Computed values

Q: What does PBEsol on HSE06 geometries give for a vacancy on the O sublattice next to Nb replacing Hf in monoclinic HfO₂ in P2₁/c, #14 (charge -2, spin 1/2, on the O site with 4 Hf at a mean 2.20 Å, about C1 symmetry, nucleus: Hf with 6 O at 2.01 to 2.31 Å, 3.1 Å from the atom with the most spin)?
A: The local spin population from Voronoi analysis is 0.000 electrons.

Q: What does ωB97M-V/SMD//B3LYP-D4 with no outer waters give for [AsO(C₂H₄NO₂)₂(OH)₂]- (solvent: water) (trigonal bipyramidal, singlet, ligand bound by 2 amine N; ligand, in any protonation state: glycinate)?
A: The IAO-derived charge on the arsenic atom is 2.04 e, the mean intrinsic atomic orbital charge per glycinate ligand is -0.50 e, the average net charge per OH⁻ ligand from IAO population analysis is -0.49 e, the IAO-derived charge on the oxo (=O) ligand is -1.07 e and the IAO charge on the most positive H is 0.380 e.

Task: estimate the LAK with a full core hole on r²SCAN geometries result for an O atom (neighbours Ga at 1.91 Å (which has 5 O), In at 2.07 Å (5 O), In at 2.12 Å (5 O); 2.42 Å from the defect) at an O vacancy (charge +2; the missing O was bonded to 3 In and 1 Zn; nearest metals In at 2.2 Å, In at 2.3 Å, In at 2.6 Å, Zn at 2.7 Å and Ga at 3.1 Å) in amorphous InGaZnO4 (cooled at 3 K/ps) (remark: such values missed their lab check; a learned potential made the glass).
Answer: O K-edge absorption onset shift relative to the same atom without the defect -0.23 eV and defect-induced shift of the same atom's O K-edge absorption centroid -0.25 eV

Task: estimate the rev-vdW-DF2//r²SCAN+rVV10 result for germanium (100) surface, initially bare with p(2×2) buckled dimers, with 1.6 × 10¹⁴ S atoms/cm² adsorbed (1.28 nm² surface cell) (remark: a rebuilt layer, which a real surface needn't reach; r2SCAN+rVV10 missed its lab check on level shifts).
Answer: vacuum-level shift ΔE_vac from the unmodified surface, with the slab-interior potential as reference 0.09 eV

Task: estimate the RPBE result for an ordered alloy formed by replacing 1 out of every 8 P atoms with Si in InP in F-43m, #216 (In₈P₇Si (F-43m), uncharged cell, pure shear stress on (111) along [11-2], other stresses zero).
Answer: true shear stress at a shear strain of 1.4% 0.22 GPa, true shear stress at a shear strain of 3.5% 0.58 GPa, true shear stress at a shear strain of 7% 1.16 GPa, true shear stress at a shear strain of 10.5% 1.72 GPa, true shear stress at a shear strain of 14% 2.24 GPa and true shear stress at a shear strain of 17.5% 2.69 GPa

Q: What does r²SCAN+rVV10 give for the band of the bend of SiH bonded to three Si (the lower in wavenumber of 2 such; 2 modes per cell) at the reacting site after the step Ge2H6(g) → GeH3* + GeH3* (at two bonded surface atoms (bare Si and bare Ge)) on otherwise H-passivated (110) surface of Si (cell area 1.3 nm²) (remark: the product may have lower forms)?
A: The lowest harmonic normal-mode frequency within the band is 607 cm⁻¹ and the harmonic wave number of the uppermost mode in the band is 613 cm⁻¹.

Q: What does r²SCAN-D4//ωB97X-D3(BJ) give for the gas-phase dissociative electron attachment e⁻ + LaCp2(SiH3) → LaCp2⁻ + SiH3 (remark: not checked against measurements; a ground state's spin is unsure)?
A: The minimum energy thermochemically required for the reaction at 0 K is 1.86 eV.

Task: estimate the hybrid DFT (HSE06) result for Os replacing Si in α-quartz SiO₂ in P3₂21, #154 (charge -1, spin 3/2, about C2 symmetry, nucleus: Os with 4 O at 1.93 to 1.94 Å, part of the defect and with the most spin) (remark: transition-metal guests' couplings missed their lab check; much of the isotropic part may be the PAW potential's error; the PAW potential made test molecules' isotropic parts too large; the orbital term is left out, and may be large; the isotropic part lacks core polarization; in a test radical the isotropic part was over 25% off the all-electron value).
Answer: ¹⁸⁹Os A-tensor principal component of least magnitude -329 MHz, osmium-189 hyperfine tensor eigenvalue with the second-largest absolute value -333 MHz and principal ¹⁸⁹Os hyperfine coupling constant of largest magnitude -367 MHz